Calculated properties

α-cristobalite SiO2(101) surface with 4.9 single silanol groups per nm², C atom (in a molecule with no bond to the surface; bonded to N and 3 C; one of 2 alike) of intact adsorbed SiH2(NHtBu)2, 0.61 nm⁻² coverage by PBEsol ΔSCF on r2SCAN+rVV10 geometries (remark: not checked against measurements) => core-level C 1s binding-energy shift (relative to C bonded to N and 3 C in gaseous SiH2(NHtBu)2) 0.31 eV